Q: What does EV93 give for MnPd [P4/mmm] ((001) biaxial strain, ε = +2%) (remark: not the ground state)?
A: The DOS near EF (about ±0.2 eV) is 0.426 states/eV per atom, the ⟨vF⟩ is 6.176 10⁵ m/s, the spin polarization near the Fermi level is -38.34 % and the largest on-site spin moment is 3.969 μB.
In experiments on unstrained MnPd (CuAuI type, P4/mmm), the ordered moment is 4.4 μB (for Mn, 298 K, neutron diffraction).

Q: What does r2SCAN give for Ba2Au4InSi3 [P-4m2]?
A: The DOS near EF (about ±0.2 eV) is 0.434 states/eV per atom.

Q: What does LAK give for USi2 [I41/amd]?
A: The DOS near EF (about ±0.2 eV) is 1.479 states/eV per atom.

Q: What does MS-B86bl give for Li2SnP2 [P-3m1]?
A: The DOS near EF (about ±0.2 eV) is 0.075 states/eV per atom.

Q: What does HLE17 give for Nb3WCo2Ge3 [Amm2]?
A: The DOS near EF (about ±0.2 eV) is 0.554 states/eV per atom, the spin polarization near the Fermi level is 10.49 % and the largest on-site spin moment is 0.713 μB.

Task: estimate the TM result for Au5Li [P-62m].
Answer: DOS near EF (about ±0.2 eV) 0.283 states/eV per atom

Task: estimate the HSE06 result for Cu5WSi4 [P4/mmm] (remark: doubtful).
Answer: DOS near EF (about ±0.2 eV) 0.324 states/eV per atom

Task: estimate the HSE06 result for Hf2CoCu3Al2 [P3m1] (ε_[11-20] = -1.6%, uniaxial).
Answer: DOS near EF (about ±0.2 eV) 0.399 states/eV per atom, strain energy per atom 2.103 meV per atom and uniaxial normal stress (compression negative) -3.031 GPa

Q: What does PBEsol give for Hg2PbBi5 [Cm] ((010) biaxial strain, ε = +0.8%)?
A: The DOS near EF (about ±0.2 eV) is 0.480 states/eV per atom, the strain energy per atom is 0.295 meV per atom and the mean in-plane stress σ∥ (positive = tensile) is 0.217 GPa.

Q: What does PBEsol give for Mn7Al2 [P-3m1] (remark: doubtful)?
A: The DOS near EF (about ±0.2 eV) is 1.013 states/eV per atom, the spin polarization near the Fermi level is 79.29 % and the largest on-site spin moment is 2.235 μB.

Q: What does PBEsol give for Ni5In3 [Cmmm] (-1.6% biaxial strain in the (010) plane)?
A: The DOS near EF (about ±0.2 eV) is 0.581 states/eV per atom, the strain energy per atom is 4.638 meV per atom and the mean in-plane stress σ∥ (positive = tensile) is -3.544 GPa.

Task: estimate the GFN1-xTB (tight binding) result for Ti3S4SeTe [P3m1] (at 4 GPa) (remark: doubtful: it relaxed to a cell whose proportions differ from the given one's by over 8%).
Answer: DOS near EF (about ±0.2 eV) 1.688 states/eV per atom